Within PBEsol, Ni2PdPt2 (Cm) is found to have a V/N of 13 Å3/atom. Within PBEsol, SnPbZrTiO6 (Imm2) (remark: doubtful) is found to have an electron effective mass m* of 0.90 m0.